Calculations on O vacancy in Ruddlesden-Popper Ba2SnO4 (space group I4/mmm) (site 4e at 0 0 0.16) with DD-RSH-CAM (remark: further charges may be stable) yield a charge-state transition level (2+/+) referenced to the VBM of 3.49 eV, a charge-state transition level (2+/+) under the CBM of 2.24 eV, a charge-state transition level (+/0) referenced to the VBM of 3.76 eV and a charge-state transition level (+/0) under the CBM of 1.97 eV.
Calculations on a Cu-on-Mg antisite in MgCuP (space group No. 62) with r²SCAN with HSE06 band edges yield a charge-state transition level (0/−) referenced to the VBM of 0.01 eV and a charge-state transition level (0/−) under the CBM of 0.48 eV.
With r²SCAN with HSE06 band edges, we obtain for a substitutional Mg impurity at the Sc site in Sr₂ScSbO₆ (space group No. 14) a charge-state transition level (0/−) referenced to the VBM of 0.89 eV and a charge-state transition level (0/−) under the CBM of 4.82 eV.
Calculations on Zn vacancy in CdZnS2 (space group Pna21) with HSE06 yield a charge-state transition level (2+/0) referenced to the VBM of 0.79 eV, a charge-state transition level (2+/0) under the CBM of 1.89 eV, a charge-state transition level (0/2−) referenced to the VBM of 1.11 eV and a charge-state transition level (0/2−) under the CBM of 1.57 eV.